Calculated properties

zinc selenide (110)/Si₃Ge(112) [diamond structure (110)] heterojunction
functional: r²SCAN+rVV10 with HSE06 band edges
Ev(ZnSe) - Ev(Si₃Ge): -1.24 eV
Ec(ZnSe) - Ec(Si₃Ge): 0.275 eV

copper germanium selenide (010)/rubidium tetrachlorozincate (001) heterojunction
functional: r²SCAN+rVV10 with HSE06 band edges
Ev(Cu₂GeSe₃) - Ev(Rb₂ZnCl₄): 3.10 eV
Ec(Cu₂GeSe₃) - Ec(Rb₂ZnCl₄): -2.38 eV

P63/mmc MoTe2(0001) on P42/nmc HfO2(001), fit 2
functional: r²SCAN+rVV10 with HSE06 band edges
Ev(MoTe₂) - Ev(HfO₂): 3.79 eV
Ec(MoTe₂) - Ec(HfO₂): -1.31 eV

silver indium selenide (110)/zinc tin arsenide (110) heterojunction
functional: r²SCAN+rVV10 with HSE06 band edges
Ev(AgInSe₂) - Ev(ZnSnAs₂): -0.566 eV
Ec(AgInSe₂) - Ec(ZnSnAs₂): -0.327 eV

R-3m KDyS2(10-14) on Pm-3m BaSnO3(110), fit 2
functional: r²SCAN+rVV10 with HSE06 band edges
remark: 4f levels left out
Ev(KDyS₂) - Ev(BaSnO₃): 2.23 eV
Ec(KDyS₂) - Ec(BaSnO₃): 2.81 eV

silver bromide (100)/germanium(100) heterojunction
functional: r²SCAN+rVV10 with HSE06 band edges
Ev(AgBr) - Ev(Ge): -0.742 eV
Ec(AgBr) - Ec(Ge): 0.531 eV

indium monosulfide (100)/rhombohedral lanthanum aluminate (101̄4) heterojunction
functional: r²SCAN+rVV10 with HSE06 band edges
Ev(InS) - Ev(LaAlO₃): 1.46 eV
Ec(InS) - Ec(LaAlO₃): -1.90 eV

potassium oxide (110)/zinc telluride (110) heterojunction
functional: r²SCAN+rVV10 with HSE06 band edges
Ev(K₂O) - Ev(ZnTe): -1.06 eV
Ec(K₂O) - Ec(ZnTe): 0.125 eV

P63/m AcCl3(10-10) on R-3c Al2O3(01-12)
functional: r²SCAN+rVV10 with HSE06 band edges
Ev(AcCl₃) - Ev(Al₂O₃): 0.389 eV
Ec(AcCl₃) - Ec(Al₂O₃): -1.53 eV

barium telluride (100)/aluminum arsenide (100) heterojunction
functional: r²SCAN+rVV10 with HSE06 band edges
Ev(BaTe) - Ev(AlAs): -0.727 eV
Ec(BaTe) - Ec(AlAs): -0.664 eV

barium peroxide (001)/iron disulfide (100) heterojunction
functional: r²SCAN+rVV10 with HSE06 band edges
Ev(BaO₂) - Ev(FeS₂): 0.316 eV
Ec(BaO₂) - Ec(FeS₂): 1.93 eV

silver bromide (100)/neodymium oxysulfide (0001) heterojunction, lattice match 2
functional: r²SCAN+rVV10 with HSE06 band edges
remark: 4f levels left out
Ev(AgBr) - Ev(Nd₂O₂S): 0.249 eV
Ec(AgBr) - Ec(Nd₂O₂S): -1.70 eV

beryllium oxide (112̄0)/CaZnF₄(101) heterojunction
functional: r²SCAN+rVV10 with HSE06 band edges
Ev(BeO) - Ev(CaZnF₄): 2.39 eV
Ec(BeO) - Ec(CaZnF₄): 4.16 eV

Cu₂HgSiTe₄(103)/Ba₃Nb₂O₈(011̄5) heterojunction
functional: r²SCAN+rVV10 with HSE06 band edges
Ev(Cu₂HgSiTe₄) - Ev(Ba₃Nb₂O₈): 3.00 eV
Ec(Cu₂HgSiTe₄) - Ec(Ba₃Nb₂O₈): -2.50 eV

P-4m2 Ga2AsP(112) [zincblende (110)] on F-43m AlSb(110)
functional: r²SCAN+rVV10 with HSE06 band edges
Ev(Ga₂AsP) - Ev(AlSb): -0.198 eV
Ec(Ga₂AsP) - Ec(AlSb): 0.00796 eV

cadmium silicon arsenide (101)/cubic germanium telluride (100) heterojunction
functional: r²SCAN+rVV10 with HSE06 band edges
Ev(CdSiAs₂) - Ev(GeTe): -0.776 eV
Ec(CdSiAs₂) - Ec(GeTe): 0.397 eV